Zr2Mn2CGe2 [I4/mmm]
functional: DFT-LDA
volume: 13.7 Å³/atom

ZnHF [Pmn21], same cell size and shape as MgHF
functional: r2SCAN meta-GGA
mean electron mass: 0.34 m_e